Simulation summary

| compound | symmetry | functional | reflectance dip wavelength [nm] | dip reflectance [%] |
|---|---|---|---|---|
| CuTi4Zr | P4/mmm | r²SCAN | 420 | 48 |
| NbRhTe5 | Cmcm | r²SCAN+rVV10 | 600 | 41 |
| Sr2Pd6Sb3 | P-62m | r²SCAN | 490 | 52 |
| Ag5Mg7Y | Imm2 | r²SCAN | 440 | 55 |
| Ag3GaSr2Zn4 | P-4m2 | r²SCAN | 720 | 72 |
| SnTa3S8 | P63mc | r²SCAN | 540 | 30 |
| Ru3W | P63/mmc | r²SCAN | 670 | 59 |
| LaNbRu | P4/nmm | r²SCAN | 440 | 52 |
| Mg2Ni2Al3 | C2/m | r²SCAN | 670 | 53 |
| AuLa2Pt2 | P4/mbm | r²SCAN | 520 | 41 |
| NbSb2 | I4/mcm | r²SCAN | 480 | 48 |
| Pt2Sc2Zn15 | R-3m | r²SCAN | 470 | 48 |